First-principles data

| Crystal | Space group | Case | Functional | Calculated energy band gap [eV] |
|---|---|---|---|---|
| CoLa<sub>2</sub>NNi | #123 | - | HSE06 | 0.00 |
| (001)-oriented Br<sub>4</sub>Cl<sub>2</sub>HfIn<sub>2</sub> surface | #12 | 6.0 Å thin film | HSE06 | 3.74 |
| InAl3P3As | Cm | (010) surface, 6.0 Å film | GW (G₀W₀@r2SCAN) | 1.79 |
| MgSc2SnO6 | P-3m1 | (10-10) surface, 8.7 Å film | HSE06 | 2.85 |